Calculated properties

Calculations on Au7Ni2 in P-31m with DFT (r2SCAN) yield a mean atomic volume of 16.1 Å3/atom.